DFT results

crystal	symmetry	theory	result
InBiS$_2$	P$\bar{6}$m2	PBEsol	density of states within about 0.2 eV of the Fermi level 0.224 states/eV per atom; mean Fermi velocity 3.962 10⁵ m/s
SrPbZr$_2$S$_6$	Pmm2	PET-MAD-S 1.6 (machine-learned potential)	shear modulus (Hill average) 19.02 GPa; Young's modulus (Hill average) 50.61 GPa; Poisson's ratio (Hill average) 0.330; longitudinal speed of sound in a polycrystal 4.173 km/s; transverse speed of sound in a polycrystal 2.101 km/s; elastic Debye temperature 237.4 K